| formula | case | functional | remark | O 1s binding energy shift scatter (1σ, 30 sites) [eV] |
|---|---|---|---|---|
| low-density a-InGaZnO₄ (ρ = 5.24 g/cm³) | O atom (of those within 4 Å) whose 1s level changes most at an O vacancy holding one H (charge -1; with two electrons trapped on metals) | HSE06 ΔSCF on r2SCAN geometries | not checked against measurements; a learned potential made the glass; some sites may ionize in a larger cell; some sites include a lasting rearrangement of the glass; most sites are probably less stable than at charge +1 | 0.45 |